r2SCAN+rVV10 predicts that the reaction O-H* + Si2H6 → O-SiH2(SiH3)* + H2 on amorphous HfO2 with 6.7 OH/nm² (1.19 nm² of surface per supercell) (remark: this method missed its lab check on barriers; one patch of a glass that a learned potential made) has an activation barrier from the adsorbed state of 0.79 eV and a transition-state level, with the zero of energy at the separated reactants of 0.19 eV.

HSE06-D3(BJ)//r2SCAN+rVV10 gives the reaction Si-H* + HfCp(NMe2)3 → Si-NMe2* + HfH(C5H5)(NMe2)2 (HfCp(NMe2)3 = (cyclopentadienyl)tris(dimethylamido)hafnium) on α-cristobalite SiO2(101) with 4.9 Si-H per nm² (1.63 nm² cell) (remark: r2SCAN+rVV10 missed its lab check on barriers) an activation barrier from the adsorbed state of 0.71 eV and a transition-state level, with the zero of energy at the separated reactants of -0.05 eV.

optB88-vdW//r2SCAN+rVV10 predicts that the reaction MoCl5 → MoCl4* + Cl* at a full inhibitor layer of isopropanol (bound by iPrOH → C3H7O* + ½ H2; 5.0 per nm²) on bare TiN(100) (1.78 nm² cell) (remark: not checked against measurements; from a constrained structure, not a true saddle; the adsorbed precursor is ionized, so this holds only at about one per cell) has an activation barrier from the adsorbed state of 0.46 eV.

HSE06-D3(BJ)//r2SCAN+rVV10 predicts that the reaction Si-H* + MoCl5 → Si-Cl* + MoHCl4 on H/Si(110) (1 H on each first-layer Si) (1.25 nm² of surface per supercell) (remark: r2SCAN+rVV10 missed its lab check on barriers; its electronic state is in doubt) has an activation barrier from the adsorbed state of 0.84 eV.